LAK on r2SCAN geometries predicts that an O atom (bonded to 4 In at 2.12 to 2.20 Å) in In2O3 in the amorphous state (defect-free, quenched sample 4) (remark: such values missed their lab check; a learned potential made the glass; the sign means little, as η is near 1) has a C_Q(¹⁷O) of -1.63 MHz.
PBEsol gives a free-standing 4.99 nm thick (110) film of CoAl in Pm-3m (25 atomic layers, 300 K, current along [001], by projection on atomic spheres) a ballistic conductance projected onto layer 1 from the top (Al + Co), normalized to the total of 8.4 %, a ballistic conductance projected onto layer 2 from the top (Al + Co), normalized to the total of 4.4 %, a ballistic conductance projected onto layer 3 from the top (Al + Co), normalized to the total of 3.5 %, a ballistic conductance projected onto layer 4 from the top (Al + Co), normalized to the total of 3.2 %, a ballistic conductance projected onto layer 5 from the top (Al + Co), normalized to the total of 3.5 % and a ballistic conductance projected onto layer 6 from the top (Al + Co), normalized to the total of 3.5 %.
rev-vdW-DF2 gives the decomposition of adsorbed Ta(NH3)I to adsorbed Ta(NH3) and adsorbed I on the nitrogen-terminated (10-11) face of ε-TaN a tantalum-iodine distance in the activated complex (bond being broken) of 3.27 Å, an abs(ν_imag) at the TS, rigid slab of 31 1/cm, a Bader charge on the adsorbate in the transition state (net) of 0.62 e and a zero-point energy correction to the forward activation energy of -0.01 eV.
RPBE + Boltzmann transport with electron-phonon scattering predicts that ScGe in Cmcm (axes c < a < b) (remark: the same calculation in r2SCAN missed its lab check on Hall coefficients for a constant mean free path; so anisotropic that a polycrystal's value can lie far from the mean) has a normal Hall coefficient at 295 K (low field along a, negative for n-type conduction) of -0.696 ×10⁻¹⁰ m³/C, an ordinary Hall coefficient for B ∥ b and ω_cτ ≪ 1 at 295 K (R_H < 0 for electrons) of 4.40 ×10⁻¹⁰ m³/C, an ordinary weak-field Hall coefficient at 295 K with the field along the c axis (negative for electron-like carriers) of 12.0 ×10⁻¹⁰ m³/C, an ordinary Hall effect (OHE) coefficient averaged over orientations at 295 K (weak field, negative for electrons) of 5.25 ×10⁻¹⁰ m³/C and a lattice-scattering-limited Hall mobility at 295 K based on averages over directions of 22 cm²/Vs.
PBE0-D3(BJ) gives the gas-phase reaction TaF4(NHMe) → TaF4 + NHMe a r(Ta-N), leaving ligand, reactant geometry of 1.937 Å, a cumulative Wiberg-Mayer bond order of the leaving ligand to the remaining fragment of 1.14, a relaxed force constant of the breaking bond of 422 N/m, a sum of Bader atomic charges over the leaving ligand in the reactant of -0.42 e and a ΔE_elec for dissociation into unrelaxed fragments of 433 kJ/mol.
RPBE gives C49-TiSi2 (remark: not checked against measurements) an a-axis Drude plasma energy squared of 11.6 eV², a squared Drude plasma frequency (ħω_p)² along b of 4.85 eV² and a square of the intraband plasma energy along the c axis of 12.6 eV².
r2SCAN+rVV10 predicts that one Kr atom on free-standing monolayer h-BN with a four-atom hole (one N and its three neighbours) whose 6 rim atoms are replaced by O (remark: r2SCAN+rVV10 missed its lab check on the few such cases measured) has a transition-state energy E_TS for crossing the membrane, relative to the free gas of 2.01 eV, an adsorption energy E_ads in the physisorbed state (negative when bound) of -0.155 eV and an E_a for membrane permeation (from the physisorbed state) of 2.16 eV.
HSE06 predicts that Pt(Sn) in α-SnO (with the pure elements as reservoirs) (remark: an unsure finite-size correction; a hybrid suits this metal reservoir poorly; not checked against measurements) has a midgap formation energy of 2.31 eV, a most stable charge state with the Fermi level at midgap of 0.00 e and a formation energy at the VBM for charge state 0 of 2.31 eV.
r2SCAN gives the 98 O atoms in amorphous indium gallium zinc oxide with an atomic ratio of In:Ga:Zn = 3:1:1 (defect-free, quenched sample 3) (remark: such values missed their lab check; a learned potential made the glass) a mean abs(C_Q) of O-17 over all sites of 3.48 MHz, an average magnitude of C_Q(¹⁷O) for the 43 O atoms bonded to 3 metals of 4.54 MHz and an average magnitude of C_Q(¹⁷O) for the 53 O atoms bonded to 4 metals of 2.60 MHz.
ωB97M-V//ωB97X-D3(BJ) gives the gas-phase reaction HN(CH3)2 + cyclo[OSiH2OSiH2] → CH3N(CH3)SiH2OSiH2OH (second reactant: a molecular model of a siloxane ring of two Si; surface modeled: silica) an Eckart transmission coefficient for the highest-energy transition state at 100 °C of 1, an Eckart transmission coefficient for the highest-energy transition state at 200 °C of 1, an Eckart transmission coefficient for the highest-energy transition state at 300 °C of 1 and an Eckart transmission coefficient for the highest-energy transition state at 400 °C of 1.
ωB97X-D3(BJ) predicts that gaseous c-C5HF7⁻ (doublet, anion of: 1,3,3,4,4,5,5-heptafluorocyclopentene) has a zero-point vibrational energy of 1.574 eV.
LDA predicts that the AbA-BcB stacking configuration of an R-type WS2-on-MoS2 bilayer (sites lettered from the bottom, anions in capitals, strained to a common lattice) (remark: not checked against measurements) has an interlayer distance between facing atomic planes of 2.916 Å, an out-of-plane potential difference (top minus bottom, in vacuum) of -40.2 mV, an interlayer shear mode frequency in the rigid-layer approximation of 22.6 1/cm and a layer-breathing phonon frequency with the layers treated as rigid of 33.7 1/cm.
harmonic transition-state theory on r2SCAN+rVV10//rev-vdW-DF2 predicts that IrCl3* + B* -> IrCl2* + BCl* on Ir (111) (remark: the same calculation in rev-vdW-DF2 missed its lab check on barriers) has a log10 of the forward reaction rate per site in s⁻¹ at unit coverages and 200 °C of 5.1, a log10 of the forward reaction rate per site in s⁻¹ at unit coverages and 300 °C of 6.5 and a log10 of the forward reaction rate per site in s⁻¹ at unit coverages and 400 °C of 7.4.
HSE06 on r2SCAN geometries predicts that a Zn atom (bonded to 4 O; 3.51 Å from the defect) at interstitial H (charge -1; as H on metal; nearest metals Zn at 1.6 Å, Zn at 1.8 Å, In at 2.9 Å, Zn at 3.0 Å and In at 3.3 Å) in amorphous indium gallium zinc oxide with an atomic ratio of In:Ga:Zn = 1:1:4 (remark: such values missed their lab check; a learned potential made the glass; usually not the lowest form at this charge) has a C_Q(⁶⁷Zn) of 20.1 MHz.
r2SCAN gives hydrogen interstitial (H_i) in a-In-Ga-Zn-O with In:Ga:Zn = 2:2:1 (charge 0, with H bonded to Zn at 2.03 Å, Zn at 2.06 Å, and 2.22 Å from the nearest O) (remark: a learned potential made the glass) a net atomic charge of H from Bader analysis of -0.06 e.
optB88-vdW//rev-vdW-DF2 gives ligand dissociation (Ti(CH3C(CH2)CH3)(CH3)Cl2* → Ti(CH3)Cl2* + CH3C(CH2)CH3*) on the Al termination of γ-TiAl(110) (remark: the same calculation in rev-vdW-DF2 missed its lab check; no saddle, as the path falls straight to the products) a maximum energy along the proposed reaction path, relative to the adsorbed reactant of 0.16 eV.